Computed values

formula & space group & theory & result \\
\hline
rhombohedral Ge3Sn6C & R3m, #160 & PET-OMAD-S (machine-learned potential) & bulk modulus 53 GPa \\
tetragonal BaCaAg2Te2F2 & P4mm, #99 & PET-MAD-S 1.6 (machine-learned potential) & shear modulus (Hill average) 21.02 GPa; Young's modulus (Hill average) 55.41 GPa; elastic constant C11 91.32 GPa; elastic constant C12 30.73 GPa; elastic constant C13 39.56 GPa; elastic constant C33 60.44 GPa \\